r2SCAN+rVV10 predicts that a surface Si atom (bonded to 3 Si, and to Cl of the adsorbate; 0.3 Å below the adsorbate-free surface's top heavy atom; one of 4 alike) beside reacted SnCl4 (split into Cl2Sn (on Si) and 2 × Cl (on Si)) on bare (100)-oriented silicon surface with asymmetric dimers in a primitive (2×2) pattern (adsorbate coverage of 0.85 per nm²) (remark: other products may be lower) has a lower end of the Si–Si bond-length range of 2.35 Å, a longest Si-Si bond distance of 2.41 Å and a length of the Si-Cl bond to the adsorbed species of 2.09 Å.